DFT results

## a-In-Zn-O (cation ratio In:Zn = 2:1), In atom (bonded to 6 O at 2.12 to 2.28 Å), quenched, defect-free, sample ID 4
LAK on r2SCAN geometries results
remark: such values missed their lab check, which had only other elements; a learned potential made the glass
C_Q (e²qQ/h) of ¹¹⁵In: 131 MHz

## amorphous In-Ga-Zn oxide (In:Ga:Zn = 4:1:1), In atom (bonded to 6 O; 3.29 Å from the defect) at an O vacancy with one H 4.1 Å away (charge -1; as H on metal; the missing O was bonded to 3 In and 1 Ga; the metals nearest to the vacant site are In at 1.6 Å, In at 1.7 Å, In at 2.5 Å, In at 3.3 Å and In at 3.4 Å)
LAK on r2SCAN geometries results
remark: such values missed their lab check, which had only other elements; a learned potential made the glass; it may ionize in a larger cell; metals trap two of the electrons, and in HSE06 such forms are almost never as stable as charge +1
C_Q (e²qQ/h) of ¹¹⁵In: -231 MHz

## amorphous In-Ga-Zn-O (In:Ga:Zn = 1:3:6), In atom (bonded to 5 O; 2.45 Å from the defect) at an O vacancy (charge +2; the missing O was bonded to 1 In and 3 Zn; nearest metals Zn at 2.0 Å, Zn at 2.0 Å, In at 2.4 Å, Zn at 2.5 Å and Zn at 2.9 Å)
HSE06 on r2SCAN geometries results
remark: such values missed their lab check, which had only other elements; a learned potential made the glass
C_Q (e²qQ/h) of ¹¹⁵In: -200 MHz

## a-In-Ga-O (cation ratio In:Ga = 2:1), In atom (bonded to 6 O; 2.58 Å from the defect) at an O vacancy (charge +2; the missing O was bonded to 3 In and 1 Ga; nearest metals Ga at 1.8 Å, In at 2.1 Å, In at 2.1 Å, In at 2.6 Å and Ga at 3.8 Å)
HSE06 on r2SCAN geometries results
remark: such values missed their lab check, which had only other elements; a learned potential made the glass; includes a lasting rearrangement of the glass
C_Q (e²qQ/h) of ¹¹⁵In: -78 MHz

## amorphous In-Ga-Zn-O (In:Ga:Zn = 2:3:1), In atom (bonded to 5 O; 3.00 Å from the defect) at an O vacancy (charge +2; the missing O was bonded to 1 In, 1 Ga and 1 Zn; nearest metals Zn at 2.3 Å, In at 2.4 Å, Ga at 2.6 Å, In at 3.0 Å and In at 3.2 Å)
r²SCAN results
remark: such values missed their lab check, which had only other elements; a learned potential made the glass; includes a lasting rearrangement of the glass; the sign means little, as η is near 1
C_Q (e²qQ/h) of ¹¹⁵In: 118 MHz
quadrupolar asymmetry parameter ηQ: 0.95

## amorphous In-Ga-Zn-O (In:Ga:Zn = 3:2:1), In atom (bonded to 5 O and 1 H; to 5 O without the defect; 1.85 Å from the defect) at an O vacancy holding two H (charge 0; as two H on metals; the missing O was bonded to 2 In, 1 Ga and 1 Zn; nearest metals Zn at 1.7 Å, Ga at 2.0 Å, In at 2.8 Å, In at 2.8 Å and In at 3.2 Å)
LAK on r2SCAN geometries results
remark: such values missed their lab check, which had only other elements; a learned potential made the glass; includes a lasting rearrangement of the glass
C_Q (e²qQ/h) of ¹¹⁵In: -213 MHz

## In2O3 in the amorphous phase, In atom (bonded to 5 O; 2.89 Å from the defect) at interstitial H (charge +1; as a hydroxyl; nearest metals In at 2.6 Å, In at 2.7 Å, In at 2.7 Å, In at 2.9 Å and In at 2.9 Å)
r²SCAN results
remark: such values missed their lab check, which had only other elements; a learned potential made the glass
C_Q (e²qQ/h) of ¹¹⁵In: 105 MHz
quadrupolar asymmetry parameter ηQ: 0.71

## a-In-Ga-O (cation ratio In:Ga = 1:1), In atom (neighbours O at 2.00, 2.03, 2.06 and 2.09 Å; nearest metal Ga at 3.23 Å; 2.26 Å from the defect) at an O vacancy (charge +2; the missing O was bonded to 3 In and 1 Ga; nearest metals In at 2.3 Å, Ga at 2.4 Å, In at 2.6 Å, In at 2.8 Å and In at 3.8 Å)
r²SCAN results
remark: such values missed their lab check, which had only other elements; a learned potential made the glass
C_Q (e²qQ/h) of ¹¹⁵In: -241 MHz
quadrupolar asymmetry parameter ηQ: 0.88

## a-In-Ga-O (cation ratio In:Ga = 1:2), In atom (bonded to 5 O; 2.19 Å from the defect) at an O vacancy holding one H (charge -1; as H on metal; the missing O was bonded to 3 In and 1 Ga; nearest metals Ga at 1.8 Å, In at 2.2 Å, In at 2.4 Å, In at 2.7 Å and Ga at 2.8 Å)
LAK on r2SCAN geometries results
remark: such values missed their lab check, which had only other elements; a learned potential made the glass; metals trap two of the electrons, and in HSE06 such forms are almost never as stable as charge +1; includes a lasting rearrangement of the glass
C_Q (e²qQ/h) of ¹¹⁵In: 59 MHz

## amorphous In-Ga-Zn-O (In:Ga:Zn = 2:1:2), In atom (with a share of the trapped electrons; neighbours O at 2.07, 2.22, 2.27 and 2.46 Å; nearest metal In at 2.87 Å; 2.97 Å from the defect) at interstitial H (charge -1; as a hydroxyl; nearest metals Zn at 2.5 Å, In at 2.8 Å, In at 3.0 Å, In at 3.1 Å and Zn at 3.2 Å)
HSE06 on r2SCAN geometries results
remark: such values missed their lab check, which had only other elements; a learned potential made the glass; metals trap two of the electrons, and in HSE06 such forms are almost never as stable as charge +1
C_Q (e²qQ/h) of ¹¹⁵In: -345 MHz
quadrupolar asymmetry parameter ηQ: 0.17

## amorphous In-Zn oxide (In:Zn = 5:1), In atom (bonded to 5 O; 3.96 Å from the defect) at an O vacancy holding two H (charge 0; as two H on metals; the missing O was bonded to 3 In; nearest metals In at 1.8 Å, In at 2.2 Å, In at 2.3 Å, In at 3.1 Å and In at 3.3 Å)
r²SCAN results
remark: such values missed their lab check, which had only other elements; a learned potential made the glass; includes a lasting rearrangement of the glass
C_Q (e²qQ/h) of ¹¹⁵In: -154 MHz
quadrupolar asymmetry parameter ηQ: 0.23

## a-In-Ga-O (cation ratio In:Ga = 3:1), In atom (bonded to 4 O and 1 H; to 5 O without the defect; 1.89 Å from the defect) at an O vacancy holding one H (charge -1; as H on metal; the missing O was bonded to 3 In and 1 Ga; nearest metals In at 1.9 Å, In at 2.0 Å, Ga at 2.1 Å, In at 2.7 Å and Ga at 3.7 Å)
HSE06 on r2SCAN geometries results
remark: such values missed their lab check, which had only other elements; a learned potential made the glass; it may ionize in a larger cell; metals trap two of the electrons, and in HSE06 such forms are almost never as stable as charge +1
C_Q (e²qQ/h) of ¹¹⁵In: 242 MHz